Simulation summary

Compound  Case  Functional  Remark  Result
tetragonal (P42/nmc) HfO2 with Sc on 6.25% of the cation sites and compensating vacancies on 1.56% of the O sites  clamped to the polar phase's (111) plane at 0% biaxial strain, in its own lowest orientation, one quasi-random Hf30Sc2O63 cell  r²SCAN+rVV10  the tetragonal cell is distorted, and is tetragonal only on average  ⟨Z*⟩ of Sc 3.87 e; ⟨Z*⟩ of Hf 5.19 e; ⟨Z*⟩ of O -2.59 e
Sc-substituted m-phase Hf0.5Zr0.5O2 (P21/c) with a Sc cation fraction of 6.25% and a compensating O-vacancy fraction of 1.56%  ε_xx = ε_yy = +3% referred to the polar phase's (001) plane, this phase's own lowest-energy orientation, one SQS realization, Hf15Zr15Sc2O63  r²SCAN+rVV10  -  ⟨Z*⟩ of Sc 3.89 e; ⟨Z*⟩ of Hf 5.13 e; ⟨Z*⟩ of Zr 5.22 e; ⟨Z*⟩ of O -2.59 e